Within PBEsol, the band of the N-H stretch of NH bonded to Hf and Si (one mode per cell) at the reacting site after the step N-H* + HfCl4 → N-HfCl3* + HCl on Si3N4 (amorphous, surface NH2: 4.3 nm⁻², surface NH: 4.3 nm⁻²) (slab model with a cell area of 1.2 nm²) (remark: not checked against measurements; one small patch, and a learned potential made the glass; the product may have lower forms) is found to have an infrared intensity I_⊥ (per cell, field perpendicular to the surface plane) of 1.8 km/mol.

The band of the antisymmetric Ge-H stretch of GeH3 bonded to Si (4 modes per cell) at the reacting site after the step Ge2H6(g) → GeH3* + GeH3* (at the two atoms of one dimer (bare Si and bare Si)) on otherwise H-covered Si0.25Ge0.75(001)-2×1 (2.5 nm² cell) was studied in r2SCAN+rVV10 (remark: not checked against measurements; the product may have lower forms), where its infrared intensity I_⊥ (per cell, field perpendicular to the surface plane) equals 23 km/mol.

Within rev-vdW-DF2, the band of the bend of OH bonded to three Rh (mixed with the antisymmetric Rh-O stretch of OH bonded to three Rh; 2 modes per cell) at the reacting site after the step H2O → OH* + H* (H2O dissociates at a bond to H) on bare Rh(111) surface (slab model with a cell area of 1.0 nm²) (remark: not checked against measurements; the product may have lower forms) is found to have an infrared intensity I_⊥ (per cell, field perpendicular to the surface plane) of 0.0 km/mol.

The band of the Hf-O stretch of OH bonded to Hf (mixed with the motion of the slab's own bonds; the highest in wavenumber of 3 such; one mode per cell) at the reacting site before the step Hf-O-H* + SiH(NMe2)3 → Hf-O-SiH(NMe2)2* + HNMe2 (earlier: HfCl4 binds at O-H and loses Cl as HCl, then H2O replaces the grafted group's Cl with OH, releasing HCl (three times)) on OH-terminated α-cristobalite SiO2(101) with 4.9 single Si-OH groups per nm² (slab model with a cell area of 1.6 nm²) was studied in PBEsol (remark: not checked against measurements; less sure, as it couples to atoms that were held; rough, from few k-points), where its IR intensity per cell summed over both in-plane directions equals 100 km/mol.

Within rev-vdW-DF2, the band of the Zn-O stretch of O bonded to two Ga and two Zn (mixed with the Zn-C stretch of CH2 bonded to C and Zn; one mode per cell) at the reacting site before the step O-H* + O-ZnEt* → (O)2Zn* + C2H6 (earlier: ZnEt2 binds at O-H and loses Et as C2H6) on amorphous InGaZnO4 with 6.9 OH/nm² (slab model with a cell area of 1.2 nm²) (remark: not checked against measurements; one small patch, and a learned potential made the glass) is found to have an infrared intensity I_⊥ (per cell, field perpendicular to the surface plane) of 4.8 km/mol.

The band of the Ru-O stretch of O bonded to Mo and Ru (mixed with the Mo-Cl stretch of Cl bonded to Mo; one mode per cell) at the reacting site after the step MoO2Cl2 → MoOCl2* + O* on bare Ru(0001) surface (slab model with a cell area of 1.0 nm²) was studied in rev-vdW-DF2 (remark: not checked against measurements; the product may have lower forms), where its infrared intensity I_⊥ (per cell, field perpendicular to the surface plane) equals 0.1 km/mol.

Within rev-vdW-DF2, the band of the Si-N stretch of NH2 bonded to Si (2 modes per cell) on a-Si2N2O surface model with a mixed termination of NH2 at 1.7/nm², OH at 3.4/nm² and NH at 3.4/nm² (slab model with a cell area of 1.2 nm²) (remark: not checked against measurements; one small patch, and a learned potential made the glass) is found to have an infrared intensity I_⊥ (per cell, field perpendicular to the surface plane) of 63 km/mol.

The band of the rock of CH3 bonded to C (mixed with the bend of CH bonded to two C and three Mo; bend of CH bonded to two C, Mo and Pt; one mode per cell) at the reacting site after the step Pt(MeCp)Me3 → Pt(MeCp)Me2* + Me* on bare Mo(110) (1.1 nm² cell) was studied in r2SCAN+rVV10 (remark: not checked against measurements; other bonds also changed, which the equation doesn't show; the product may have lower forms), where its infrared intensity I_⊥ (per cell, field perpendicular to the surface plane) equals 0.0 km/mol.

The band of the bend of OH bonded to two Al (mixed with the bend of OH bonded to two Al and Zn; the 4th highest in wavenumber of 4 such; one mode per cell) at the reacting site after the step O-SiMe3* + ZnEt2 → O-ZnEt* + SiMe3Et (earlier: SiMe3(NMe2) binds at O-H and loses NMe2 as HNMe2) on OH-terminated α-Al2O3(0001) with 15.3 bridging OH nm⁻² (slab model with a cell area of 1.4 nm²) was studied in PBEsol (remark: not checked against measurements; another conformer than in r2SCAN+rVV10; the product may have lower forms; less sure, as it couples to atoms that were held), where its infrared intensity I_⊥ (per cell, field perpendicular to the surface plane) equals 1.3 km/mol.

Within rev-vdW-DF2, the band of the Zn-C stretch of CH2 bonded to C and Zn (one mode per cell) at the reacting site before the step ZnEt* → Zn* + Et* (earlier: ZnEt2 dissociates at its bond to Et) on bare Ir(111) (1.0 nm² cell) (remark: not checked against measurements) is found to have an infrared intensity I_⊥ (per cell, field perpendicular to the surface plane) of 2.0 km/mol.

The band of the bend of CH bonded to two C (mixed with the C-C stretch of CH bonded to two C; bend of CH bonded to two C and Cu; the 4th highest in wavenumber of 8 such; one mode per cell) at the reacting site after the step aniline → NHPh* + H* (aniline dissociates at a bond to H) on bare Cu(111) surface (slab model with a cell area of 0.9 nm²) was studied in r2SCAN+rVV10 (remark: not checked against measurements; the product may have lower forms), where its infrared intensity I_⊥ (per cell, field perpendicular to the surface plane) equals 0.0 km/mol.

Within r2SCAN+rVV10, the band of the O-H stretch of OH bonded to two Hf (one mode per cell) at the reacting site after the step O-H* + MoO2Cl2 → O-MoO2Cl* + HCl on amorphous HfO2 with 6.7 OH/nm² (slab model with a cell area of 1.2 nm²) (remark: not checked against measurements; one small patch, and a learned potential made the glass; the product may have lower forms) is found to have an infrared intensity I_⊥ (per cell, field perpendicular to the surface plane) of 24 km/mol.